DFT results

We ran PBEsol on the C54 TiSi₂(010) surface (Fddd) (6.1 Å thick) and found that its mean NN distance is 2.506 Å, its film thickness (nucleus to nucleus) is 5.160 Å and its shortest nearest-neighbor distance is 2.476 Å. We ran PBE+D3(BJ) on a sheet of Ga2TeSe (P3m1) (4 layers) (remark: doubtful) and found that its electron affinity (EA) is 3.88 eV. We ran r2SCAN on Pt₂GeSi (Pm) and found that its density of states within about 0.4 eV of the Fermi energy is 0.248 states/eV per atom. When AlN (F-43m) is calculated with GLLB-SC, the theoretical bandgap is 6.00 eV. Measurements on AlN (F-43m) find a band gap of 5.34 eV (zinc blende, indirect). We ran PBE+D4 on the InGaAlAs₃(11-20) surface (P3m1) (8.2 Å thick) and found that its electron affinity (EA) is 3.93 eV. We ran PBEsol on Rb₂KTaO₈ (I-42m) and found that its B_0 is 32 GPa. When neutral tellurium on the germanium site in Sn₂GeSTe₂ (P3m1) (24-site supercell, all Δμ = 0 relative to the elemental phases) is calculated with PET-OMat-S (machine-learned potential), the energy of formation is 0.99 eV. We ran PET-OMat-S (machine-learned potential) on the (100) surface of Rh3Te2 (Cmcm) (3.7 Å film) and found that its E_surf is 0.55 J/m^2. When W₂SSe₃ (P2/m) is calculated with HSE06@PBE, the theoretical smallest direct gap is 1.605 eV. When neutral tin on the lead site (8-fold site) in Pb₃Ti₂SnO₉ (P4mm) (30-site supercell) is calculated with PBEsol, the mean outward NN displacement Δr around the defect is -0.020 Å and the max. displacement of host atoms is 0.037 Å. We ran r2SCAN+rVV10 on HgGeSb₂Te₅ (P3m1) and found that its theoretical highest occupied to lowest unoccupied eigenvalue gap is 0.000 eV. When Al substituting for C in LiC (Immm) (1 in 16) is calculated with PBEsol, the total spin moment per cell is 0.988 Bohr magnetons and the largest local magnetic moment (spin contribution) is 0.061 Bohr magnetons.